DFT results

We ran PET-OMat-S+D3(BJ) (machine-learned potential) on trigonal GaIn5P6 in P3m1 (-0.75% uniaxial strain along [0001]) and found that its cell volume per atom is 25 Å3/atom.
We ran HSE06@PBE on tetragonal BrI2PbRb in P4/mmm (at 1.5 GPa) and found that its calculated E_g (direct) is 1.579 eV.
We ran PBEsol on dhcp gold and found that its lowest zone-centre optic mode frequency (negative when imaginary) is 28.89 cm^-1.
We ran PBE on tetragonal F4PdSr in I4/mcm and found that its theoretical density is 4.736 g/cm3, its mean NN distance is 2.100 angstrom, its lattice parameter a is 5.922 angstrom, its lattice constant c is 10.80 angstrom and its average distance from the Sr site to its 8 nearest neighbors is 2.541 angstrom. Experiment gives it a density of 4.97 g/cm³ (KBrF4 type, pycnometry) and a = 5.793, c = 10.747 Å (KBrF4 type).
When orthorhombic As2Nb3Sb2Ta in Pmm2 is calculated with SevenNet-l3i5 (machine-learned potential), the K_0 is 154 GPa.
When monoclinic NiS3Sb in C2/m (at 4.5 GPa) is calculated with rVV10, the electronic DOS in a window of about ±0.2 eV centered on the Fermi energy is 0.451 states/eV per atom.
We ran LAK on orthorhombic PtSi2Ti in Pmmm and found that its calculated band gap is 0.0 eV.
When WMoSe2Te2 in P-6m2 is calculated with rev-vdW-DF2 (remark: doubtful), the conduction-band effective mass is 0.47 m_0.
When trigonal N2ScY in P3m1 is calculated with PBEsol, the ΔH_f is -1.9 eV/atom.
We ran PET-MAD-S 1.6 (machine-learned potential) on orthorhombic Ag2AuCuIn12 in Pmm2 and found that its cell volume per atom is 24 Å3/atom.
When a sheet of V2SiO2 is calculated with BLYP, the calculated band gap is 0.0 eV.
When tetragonal AgNb in P4/mmm (on the lattice of NbRu) is calculated with WC, the electronic DOS in a window of about ±0.2 eV centered on the Fermi energy is 1.054 states/eV per atom.